First-principles data

* Mg in place of Hf at the 180° domain wall on (010) in polar orthorhombic (Pca21) Hf0.5Zr0.5O2, with the tetragonal pattern kept and the polar layers in register, cations ordered in planes that alternate along c, charge -2, defect at (0, 0, 0) of the non-polar parent's cell, one defect per 53 Å² of wall: r²SCAN on r²SCAN+rVV10 geometries (remark: not checked against measurements; the wall slides freely from some places; uncorrected for its images' field, which can attract the wall) binding energy of the defect to the domain wall, positive for attraction 0.026 eV
* La_Hf + V_O complex at the (010)-plane 180° domain wall in Pca2₁ orthorhombic Hf₀.₅Zr₀.₅O₂, with the tetragonal pattern reversed and the polar layers in register, which is locally Pbca, cations ordered in planes that alternate along c, charge +1, defect at (0, 0, 0) and (0.25, -0.25, 0.25) of the non-polar parent's cell, 3-fold O site, one defect per 53 Å² of wall: r²SCAN on r²SCAN+rVV10 geometries (remark: not checked against measurements; the defect's form is only metastable; uncorrected for its images' field, which can attract the wall) binding energy of the defect to the domain wall, positive for attraction 0.069 eV, absolute difference in defect energy between the two domains 0.001 eV
* Ta on the Hf sublattice at the 180° domain boundary on (010) in polar orthorhombic HfO₂ (Pca2_1, No. 29), wall without tetragonal-mode reversal or polar-layer shift, one q = +1 defect per 53 Å² of wall, located at (0, 0, 0) in the non-polar parent cell: r²SCAN+rVV10 (remark: not checked against measurements; uncorrected for its images' field, which can attract the wall) binding energy of the defect to the domain wall, positive for attraction 0.209 eV, absolute difference in defect energy between the two domains 0.001 eV
* complex of one Hf-site Y dopant and one O vacancy at the (011)-oriented head-to-tail 90° domain wall of polar orthorhombic HfO₂ (Pca21), a twin that exchanges b and c, by the operation (a,c,b), charge +1, defect at (0.5, 0, 0.5) and (0.25, -0.25, 0.75) of the non-polar parent's cell, 3-fold O site, one defect per 74 Å² of wall: r²SCAN+rVV10 (remark: not checked against measurements; the periodic cell distorts the wall's potential step; the wall slides freely from some places; uncorrected for its images' field, which can attract the wall) binding energy of the defect to the domain wall, positive for attraction 0.966 eV
* Y in place of Al at the 180° domain wall on (21-30) in wurtzite AlN, an IDB* with a kink every 2½ cells, whose step moves those kinks, at +4% biaxial strain across the polar axis, charge 0, one defect per 83 Å² of wall: HSE06 on r²SCAN+rVV10 geometries (remark: not checked against measurements) binding energy of the defect to the domain wall, positive for attraction 0.189 eV, absolute difference in defect energy between the two domains 0.000 eV
* Zr on the Hf sublattice at the 180° domain boundary on (010) in polar orthorhombic HfO₂ (Pca2_1, No. 29), with the tetragonal pattern reversed and the polar layers in register, which is locally Pbca, at +1% biaxial strain across the polar axis, charge 0, defect at (0, 0, 0) of the non-polar parent's cell, one defect per 53 Å² of wall: r²SCAN+rVV10 (remark: not checked against measurements) binding energy of the defect to the domain wall, positive for attraction 0.002 eV, absolute difference in defect energy between the two domains 0.000 eV
* a vacancy of O at the 180° domain wall on (010) in polar orthorhombic (Pca21) HfO2, with the tetragonal pattern kept and the polar layers in register, charge 0, defect at (0.25, 0.75, 0.25) of the non-polar parent's cell, 3-fold O site, one defect per 53 Å² of wall: PBEsol on r²SCAN+rVV10 geometries (remark: not checked against measurements) binding energy of the defect to the domain wall, positive for attraction 0.062 eV, absolute difference in defect energy between the two domains 0.001 eV
* V_Ga–O_N complex at the 180° (10-10) domain wall in wurtzite GaN, zigzag inversion domain boundary IDB*, charge state -2, defect at fractional coordinates (0.333, 0.667, 0) and (-0.333, 0.333, 0) of the non-polar parent cell, one defect per 99 Å² of wall: LDA on r²SCAN+rVV10 geometries (remark: not checked against measurements; uncorrected for its images' field, which can attract the wall) binding energy of the defect to the domain wall, positive for attraction 0.688 eV, absolute difference in defect energy between the two domains 0.000 eV